Computed values

parallel bilayer of boron phosphide on MoS2 sliding from AbA Bc to AbA Ca stacking, stacking written from the bottom layer up, anion sites capitalized, lattice mismatch fully accommodated by strain by rev-vdW-DF2 (remark: not checked against measurements; only one of the two stackings is stable, so it can't switch) → change in the potential step ΔV = V(vacuum above) − V(vacuum below) -19.1 mV, switchable P_2D (half the absolute change in vertical dipole per area) 0.085 pC/m
bilayer α-In2Se3 (tetrahedral sides facing away from each other) sliding from AbBcA BaCcB to AbBcA CbAaC stacking, vertical pressure Pz = 8 GPa, site labels in bottom-up order, uppercase anions by LDA (remark: not checked against measurements; rough, as the gap is nearly or fully closed; a layer's own planes slip at some shifts, so it may keep its form only by symmetry; the stacking is a saddle in r2SCAN+rVV10 once the layers' own planes may shear) → change in the potential step ΔV = V(vacuum above) − V(vacuum below) -173.7 mV, switchable P_2D (half the absolute change in vertical dipole per area) 0.769 pC/m
a bilayer of WSSe (S-W-Se from the bottom) on MoSSe (Se-Mo-S from the bottom) sliding from AbA BcB to AbA CaC stacking, sites lettered from the bottom, anions in capitals, strained to a common lattice by HSE06-D3(BJ) on r2SCAN+rVV10 geometries (remark: not checked against measurements) → change in the potential step ΔV = V(vacuum above) − V(vacuum below) 116.0 mV, switchable P_2D (half the absolute change in vertical dipole per area) 0.513 pC/m
parallel bilayer of MoSe2 on WSe2 sliding from AbA BcB to AbA CaC stacking, stacking written from the bottom layer up, anion sites capitalized, lattice mismatch fully accommodated by strain by HSE06-D3(BJ) on r2SCAN+rVV10 geometries (remark: not checked against measurements) → change in the potential step ΔV = V(vacuum above) − V(vacuum below) 90.9 mV, switchable P_2D (half the absolute change in vertical dipole per area) 0.402 pC/m
an antiparallel bilayer of PtSe2 on HfSe2 sliding from AbC AcB to AbC BaC stacking, sites lettered from the bottom, anions in capitals, strained to a common lattice by HSE06-D3(BJ) on r2SCAN+rVV10 geometries (remark: not checked against measurements) → change in the potential step ΔV = V(vacuum above) − V(vacuum below) -123.3 mV, switchable P_2D (half the absolute change in vertical dipole per area) 0.546 pC/m
parallel PtS2 (top)/HfS2 (bottom) bilayer along the AbC AbC → AbC BcA sliding path, stacking written from the bottom layer up, anion sites capitalized, lattice mismatch fully accommodated by strain by HSE06-D3(BJ) on r2SCAN+rVV10 geometries (remark: not checked against measurements) → change in the potential step ΔV = V(vacuum above) − V(vacuum below) 72.6 mV, switchable P_2D (half the absolute change in vertical dipole per area) 0.321 pC/m
antiparallel-stacked HfSe2 bilayer (interlayer sliding, AbC AcB → AbC BaC), +4% equibiaxial strain, bottom-up stacking notation, uppercase anions by HSE06-D3(BJ) on r2SCAN+rVV10 geometries (remark: not checked against measurements) → change in the potential step ΔV = V(vacuum above) − V(vacuum below) -48.2 mV, switchable P_2D (half the absolute change in vertical dipole per area) 0.213 pC/m
bilayer of H-MoSTe (Te-Mo-S from the bottom) on MoSe2 sliding from AbA BaB to AbA CbC stacking, stacking written from the bottom layer up, anion sites capitalized, lattice mismatch fully accommodated by strain by HSE06-D3(BJ) on r2SCAN+rVV10 geometries (remark: not checked against measurements) → change in the potential step ΔV = V(vacuum above) − V(vacuum below) 17.2 mV, switchable P_2D (half the absolute change in vertical dipole per area) 0.076 pC/m
bilayer of α-In2Se3-type Ga2S3 (fourfold side down) sliding from AbBcA BaAcB to AbBcA CbBaC stacking, bottom-up stacking notation, uppercase anions by HSE06-D3(BJ) on r2SCAN+rVV10 geometries (remark: not checked against measurements) → change in the potential step ΔV = V(vacuum above) − V(vacuum below) -16.6 mV, switchable P_2D (half the absolute change in vertical dipole per area) 0.074 pC/m
parallel-aligned WSe2 bilayer undergoing in-plane interlayer translation from AbA BcB to AbA CaC registry, bottom-up stacking notation, uppercase anions by HSE06-D3(BJ) on r2SCAN+rVV10 geometries (remark: not checked against measurements) → change in the potential step ΔV = V(vacuum above) − V(vacuum below) 89.4 mV, switchable P_2D (half the absolute change in vertical dipole per area) 0.396 pC/m
an antiparallel bilayer of ZrSe2 sliding from AbC AcB to AbC BaC stacking, at -4% biaxial strain, sites lettered from the bottom, anions in capitals by optB86b-vdW (remark: not checked against measurements; rough, as the gap is nearly or fully closed) → change in the potential step ΔV = V(vacuum above) − V(vacuum below) -42.6 mV, switchable P_2D (half the absolute change in vertical dipole per area) 0.188 pC/m
antiparallel-stacked SnS2 bilayer (interlayer sliding, AbC AcB → AbC BaC), bottom-up stacking notation, uppercase anions by HSE06-D3(BJ) on r2SCAN+rVV10 geometries (remark: not checked against measurements) → change in the potential step ΔV = V(vacuum above) − V(vacuum below) -11.3 mV, switchable P_2D (half the absolute change in vertical dipole per area) 0.050 pC/m
parallel bilayer of HfS2 on H-MoTe2 sliding from AbA BcA to AbA CaB stacking, stacking written from the bottom layer up, anion sites capitalized, lattice mismatch fully accommodated by strain by HSE06-D3(BJ) on r2SCAN+rVV10 geometries (remark: not checked against measurements) → change in the potential step ΔV = V(vacuum above) − V(vacuum below) 106.5 mV, switchable P_2D (half the absolute change in vertical dipole per area) 0.471 pC/m
parallel-aligned MoS2 bilayer undergoing in-plane interlayer translation from AbA BcB to AbA CaC registry, vertical pressure Pz = 4 GPa, site labels in bottom-up order, uppercase anions by HSE06-D3(BJ) on r2SCAN+rVV10 geometries (remark: not checked against measurements) → change in the potential step ΔV = V(vacuum above) − V(vacuum below) 199.3 mV, switchable P_2D (half the absolute change in vertical dipole per area) 0.882 pC/m
antiparallel bilayer of CdBr2 on InSe sliding from AbbA BaC to AbbA CbA stacking, stacking written from the bottom layer up, anion sites capitalized, lattice mismatch fully accommodated by strain by HSE06-D3(BJ) on r2SCAN+rVV10 geometries (remark: not checked against measurements) → change in the potential step ΔV = V(vacuum above) − V(vacuum below) 12.0 mV, switchable P_2D (half the absolute change in vertical dipole per area) 0.053 pC/m
parallel bilayer of CdI2-type PbCl2 on InSe sliding from AbbA BcA to AbbA CaB stacking, stacking written from the bottom layer up, anion sites capitalized, lattice mismatch fully accommodated by strain by HSE06-D3(BJ) on r2SCAN+rVV10 geometries (remark: not checked against measurements) → change in the potential step ΔV = V(vacuum above) − V(vacuum below) -59.2 mV, switchable P_2D (half the absolute change in vertical dipole per area) 0.262 pC/m
a bilayer of MoSSe (S-Mo-Se from the bottom) on MoSe2 sliding from AbA BaB to AbA CbC stacking, sites lettered from the bottom, anions in capitals, strained to a common lattice by HSE06-D3(BJ) on r2SCAN+rVV10 geometries (remark: not checked against measurements) → change in the potential step ΔV = V(vacuum above) − V(vacuum below) -13.3 mV, switchable P_2D (half the absolute change in vertical dipole per area) 0.059 pC/m
an antiparallel bilayer of HfS2 sliding from AbC AcB to AbC BaC stacking, sites lettered from the bottom, anions in capitals by r2SCAN+rVV10 (remark: not checked against measurements) → change in the potential step ΔV = V(vacuum above) − V(vacuum below) -66.0 mV, switchable P_2D (half the absolute change in vertical dipole per area) 0.292 pC/m, interlayer binding energy per unit area 16.27 meV/Å^2, barrier to relative in-plane translation of the layers 11.79 meV per unit cell, area-normalised energy barrier to interlayer sliding 1.034 meV/Å^2, τ_max for interlayer sliding 248 MPa
parallel BN bilayer along the Ab Bc → Ab Ca sliding path, -1% equibiaxial strain, bottom-up stacking notation, uppercase anions by HSE06-D3(BJ) on r2SCAN+rVV10 geometries (remark: not checked against measurements) → change in the potential step ΔV = V(vacuum above) − V(vacuum below) -207.5 mV, switchable P_2D (half the absolute change in vertical dipole per area) 0.918 pC/m
parallel GaSe bilayer along the AbbA BccB → AbbA CaaC sliding path, bottom-up stacking notation, uppercase anions by HSE06-D3(BJ) on r2SCAN+rVV10 geometries (remark: not checked against measurements) → change in the potential step ΔV = V(vacuum above) − V(vacuum below) 31.3 mV, switchable P_2D (half the absolute change in vertical dipole per area) 0.139 pC/m
single-layer GaSe topped by a parallel SnSe2 monolayer that slides to take the stacking sequence from AbbA BcA to AbbA CaB, stacking written from the bottom layer up, anion sites capitalized, lattice mismatch fully accommodated by strain by HSE06-D3(BJ) on r2SCAN+rVV10 geometries (remark: not checked against measurements) → change in the potential step ΔV = V(vacuum above) − V(vacuum below) 46.3 mV, switchable P_2D (half the absolute change in vertical dipole per area) 0.205 pC/m
parallel-aligned MoSe2 bilayer undergoing in-plane interlayer translation from AbA BcB to AbA CaC registry, +4% equibiaxial strain, bottom-up stacking notation, uppercase anions by HSE06-D3(BJ) on r2SCAN+rVV10 geometries (remark: not checked against measurements) → change in the potential step ΔV = V(vacuum above) − V(vacuum below) 122.0 mV, switchable P_2D (half the absolute change in vertical dipole per area) 0.540 pC/m
parallel bilayer of SnS2 on H-MoTe2 sliding from AbA BcA to AbA CaB stacking, stacking written from the bottom layer up, anion sites capitalized, lattice mismatch fully accommodated by strain by HSE06-D3(BJ) on r2SCAN+rVV10 geometries (remark: not checked against measurements) → change in the potential step ΔV = V(vacuum above) − V(vacuum below) 152.5 mV, switchable P_2D (half the absolute change in vertical dipole per area) 0.675 pC/m
R-type H-MoTe2 homobilayer undergoing interlayer translation from AbA BcB to AbA CaC registry, vertical pressure Pz = 4 GPa, site labels in bottom-up order, uppercase anions by HSE06-D3(BJ) on r2SCAN+rVV10 geometries (remark: not checked against measurements) → change in the potential step ΔV = V(vacuum above) − V(vacuum below) 211.7 mV, switchable P_2D (half the absolute change in vertical dipole per area) 0.937 pC/m